Q: What does transition-state theory on rev-vdW-DF2//r2SCAN+rVV10 give for the reaction NH2* + pyrrole → NC4H4* + NH3 on a-Si₃N₄ surface bearing 4.3 NH₂ groups and 4.3 NH groups per nm² (1.16 nm² surface unit cell, gas-phase pressure of 10 Pa) (remark: this method missed its lab check on sticking probabilities; its edge-sharing tetrahedra may be unusually reactive; one patch of a glass that a learned potential made; the slab has a lower form; with estimated vibrations)?
A: The lg(r_net / s⁻¹) per site, competing pathways excluded, T = 150 °C is -11.7, the lg(r_net / s⁻¹) per site, competing pathways excluded, T = 250 °C is -9.6, the lg(r_net / s⁻¹) per site, competing pathways excluded, T = 350 °C is -8.1 and the lg(r_net / s⁻¹) per site, competing pathways excluded, T = 450 °C is -7.0.